First-principles data

Ru, (111) film, about 11 Å thick | DFT-r2SCAN | work function Φ 4.96 eV
As4KRbRe4 (space group C2/m) | PET-OMat-S (machine-learned potential) (remark: doubtful: it relaxed to a cell whose proportions differ from the given one's by over 8%) | mean atomic volume 22.8 Å3/atom
costibite CoSbS (space group Pmn21), neutral S-on-Co antisite, 24-atom cell, from the pure elements | DFT-PBE (remark: doubtful: it includes the strain energy of another functional's geometry) | defect formation enthalpy ΔH_f 3.10 eV
SSb2Te2 (space group R3m) | PET-OMAD-S+D3(BJ) (machine-learned potential) | C44 38.26 GPa | polycrystalline Poisson's ratio ν (Hill average) 0.321
gray antimony (Sb), (11-20) surface, film 4.4 angstroms in thickness | DFT (LDA) | work function Φ 4.38 eV; vs experiment: Sb (R-3m): work function 4.63 eV
HfO6PbSrTi (space group I-4) | DFT (LDA) (remark: doubtful) | hole effective mass (harmonic mean over directions) 1.135 m0
FeSbO4 (space group F222), neutral Fe interstitial, 36-atom cell | DFT-PBE (remark: doubtful: the moment doesn't fit the electron count, so bands are partly filled on this k-mesh) | M_tot per cell 3.683 μ_B | largest single-site spin moment (m_max) 3.501 μ_B
ordered Ta0.5Nb0.5N (space group Pm) | DFT (LDA) | N(E) within ~0.4 eV of E_F 0.134 states/eV per atom